DFT results

With r²SCAN, we obtain for a +2 charged peroxide defect (self-trapped holes) in amorphous indium gallium zinc oxide (In:Ga:Zn = 3:2:1) (in a few-Å radius around an O site at the VB edge, original nearest neighbors Zn 1.90 Å, In 2.08 Å, In 2.10 Å) (remark: a learned potential made the glass; not checked against measurements, and a related check on crystals missed; one site in one model) a trap depth E_c − E_t (+2/0) of 1.20 eV and a trap level E_t − E_v (+2/0) of 0.13 eV. With r²SCAN, we obtain for a free-standing 0.49 nm thick (11-20) film of MoP in P-6m2 (3 atomic layers, 300 K, current along [1-100]) (remark: not checked against measurements) a ballistic conductance per unit width for a Fermi level shift of -0.2 eV of 2.22 G₀/nm, a ballistic conductance per unit width for a Fermi level shift of -0.1 eV of 1.95 G₀/nm, a ballistic conductance per unit width for a Fermi level shift of +0.1 eV of 2.04 G₀/nm and a ballistic conductance per unit width for a Fermi level shift of +0.2 eV of 1.65 G₀/nm. With PBE0-D4//rev-vdW-DF2, we obtain for the sublimation 1/2 Al2(C4H7O3)2(Me)4(s) → AlC6H13O3(g) (C4H7O3 has SMILES COC(=O)C(C)[O-]) (hypothetical P21/c molecular crystal with 2 formula units in the primitive cell, packing taken from the Ga analog) (remark: the same calculation in rev-vdW-DF2 missed its lab check on differences between like compounds) a magnitude of the static lattice energy (vibrations neglected) of 135.1 kJ mol⁻¹ and a latent heat of sublimation at 298 K of 128.0 kJ mol⁻¹. Calculations on an N dangling bond (backed by three Ga) with added H near the interface of Al2SiO5 on GaN(0001) (distance from interface 2 1.2 Å, within GaN, (000-1) N-face in contact with Al2SiO5) with HSE06 (remark: one site in one model; a lower structure may be missing; not checked against measurements) yield a binding energy (positive if bound) relative to interstitial H 5.1 Å into the GaN (Fermi level at the VBM of GaN) of 2.14 eV, a binding energy (positive if bound) relative to interstitial H 5.1 Å into the GaN (Fermi level at mid-gap of GaN) of 3.56 eV and a binding energy (positive if bound) relative to interstitial H 5.1 Å into the GaN (Fermi level at the CBM of GaN) of 2.72 eV. With ωB97M-V//PBE0-D3(BJ), we obtain for the gas-phase reaction TeH(NHMe) → Te + MeNH2 (remark: not checked against measurements; spin-orbit coupling is treated only roughly) a ΔH_rxn at 298 K of 45.5 kJ mol⁻¹, a reaction Gibbs free energy at 298 K and 1 bar of 11 kJ mol⁻¹, a reaction Gibbs free energy at 500 K and 1 bar of -12 kJ mol⁻¹ and a reaction Gibbs free energy at 700 K and 1 bar of -34 kJ mol⁻¹. With RPBE//r2SCAN+rVV10, we obtain for the reaction HF(g) → HF(surface, split or whole) on rearranged form of amorphous Si3N4 with NH2 and NH, after adsorbing 0.9 HF per nm² (1.16 nm² cell) (remark: not checked against measurements; a rebuilt layer, which a real surface needn't reach; its edge-sharing tetrahedra may be unusually reactive; one patch of a glass that a learned potential made) an integral reaction energy at this coverage, averaged from zero coverage of -2.37 eV. With HSE06, we obtain for mercury in Im-3m (crystal structure from r2SCAN) (remark: the lattice has imaginary phonons at 295 K in one or more functionals) a ⟨v_F⟩ of 14.1 ×10⁵ m/s. Calculations on a ferroelectric Pca2_1 Hf0.5Zr0.5O2(001) film sandwiched between N-terminated TaN(111) electrodes under short-circuit conditions (film thickness 8 cation planes, ordered cation arrangement, misfit strain taken up by rock-salt TaN, sharp interfaces, no domain walls, P measured from cubic fluorite) with r2SCAN+rVV10 (remark: not checked against measurements) yield a minimum in-plane principal strain applied to the electrode to match the film (positive for tension) of -2.6 % and a higher principal epitaxial strain of the electrode on the film (tensile positive) of -2.4 %. With a mean-field microkinetic model on r2SCAN+rVV10//rev-vdW-DF2 (worse than guessing on published processes), we obtain for thermal ALD of RuSi using [RuCl2(CO)3]2 followed by SiH4 on Ru/Si-terminated CsCl-type RuSi(110) (doses: 10 Pa for 2 s then 100 Pa for 10 s, with 5 s purges) (remark: this model missed its lab check; growth from the precursor alone may be false; the model has no sink for the precursor's carbon, so any that stays limits growth; some by-products' volatility is assumed; unlimited, CVD-like growth from an endless supply of gas, off the film's composition; the amount may depend on the film's assumed reach; the outcome rests on a by-product's vapour pressure, which is very unsure) a net Ru GPC at 400 °C of 52 atoms/nm² and a net Si GPC at 400 °C of 78 atoms/nm². With r2SCAN with HSE06 band edges, we obtain for a Ni_Ti center in anatase titanium dioxide (remark: less sure for a partly filled d or f shell; the host's gap is unsure; this method missed its lab check) a trap level E_t − E_v (-1/-2) of 1.93 eV and a trap depth E_c − E_t (-1/-2) of 1.70 eV. With PBEsol, we obtain for the band of the bend of OH bonded to two Hf (mixed with the Hf-O stretch of OH bonded to two Hf; the lower in wavenumber of 2 such; one mode per cell) at the reacting site after the step Hf-O-H* + HfCl4 → Hf-O-HfCl3* + HCl (earlier: HfCl4 binds at O-H and loses Cl as HCl, then H2O replaces the grafted group's Cl with OH, releasing HCl (three times)) on α-cristobalite SiO2(101) with 4.9 single silanols per nm² (1.6 nm² cell) (remark: such values missed their lab check in r2SCAN+rVV10; the product may have lower forms) a band position (harmonic approximation) of 455 1/cm. Calculations on a N_O center in zinc oxide (charge 0, spin 1/2, about Cs symmetry, nucleus: N with 4 Zn at 1.96 to 2.01 Å, part of the defect and with the most spin) with r2SCAN on HSE06 geometries (remark: its structure isn't quite that of the measured centre; in a test radical the isotropic part was over 25% off the all-electron value) yield a ¹⁴N isotropic hyperfine coupling constant of 39.9 MHz and an axial part b of the ¹⁴N hyperfine interaction (A∥ = a_iso + 2b) of 28.6 MHz.